Computed values

compound  space group  system  method  remark  result
InGaZnO4  P2/m  S on O's site, Ga and Zn ordered in rows, charge +1, spin 1/2, on the O site with 2 Ga and 2 Zn at a mean 2.03 Å, about Cs symmetry, nucleus: S with 2 Ga at 2.25 Å and 2 Zn at 2.27 to 2.46 Å, part of the defect and with the most spin  DD-PBE0 on HSE06 geometries  this charge is never the stable one; the isotropic part lacks core polarization  isotropic ³³S hyperfine coupling a 29.3 MHz; axial ³³S hyperfine coupling b (A∥ = a + 2b) 63.1 MHz
a-SiO2 (4.1 OH/nm²)  -  reaction O-[C5H13O2Si]* + HfCl4 → O-HfCl3* + [C5H13O2Si]Cl at a full inhibitor layer of trimethoxy(propyl)silane (bound by Si(nPr)(OMe)3 + H* → SiC5H13O2* + CH4O; 2.8 per nm²), surface cell area 1.45 nm²  r2SCAN+rVV10  one patch of a glass that a learned potential made; the slab has a lower form  Bader charge of the reacting O atom at the transition state -1.56 e; Bader charge of the reacting Si atom at the transition state 3.14 e; Bader charge of the reacting Hf atom at the transition state 2.55 e; Bader charge of the reacting Cl atom at the transition state -0.69 e
gallium dangling bond back-bonded to three nitrogen atoms near the interface of SiO2 on polar GaN faces  -  0.7 Å into the GaN from interface 1, the Ga face, (0001), of GaN against SiO2, total charge 0, reaction: among the atoms of Ga• + HF, a step that breaks Ga-O, Ga-F, Ga-O and O-H and forms Ga-F and H-H  HSE06 + transition-state theory with a kT/h prefactor  one path at one site in one model; a more direct path may be much lower; an end point may not be fully relaxed; may include a change elsewhere in the stack; more than one step, with one saddle converged; not checked against measurements  log10 of the zero-point-corrected reverse rate per second (at 125 °C) 2.9; log10 of the zero-point-corrected reverse rate per second (at 400 °C) 7.2
anatase-phase TiO2 with 2 Y substituted for Ti and 1 O atom removed in a cell of 16 formula units  -  zero-stress geometry in Pm, lowest-energy atomic arrangement found, directions of the perfect anatase cell, taking a ≤ b  DFT (LDA)  the same calculation in r2SCAN+rVV10 missed its lab check; the anatase cell is probably only metastable; functionals disagree on whether it's polar; the cell is polar, so this may be a frozen ferroelectric's response  soft-mode frequency along a 34 cm-1; soft-mode frequency along b 104 cm-1; soft-mode frequency along c 316 cm-1; soft-mode share of the ionic permittivity along a 0.62; soft-mode share of the ionic permittivity along b 0.10; soft-mode share of the ionic permittivity along c 0.11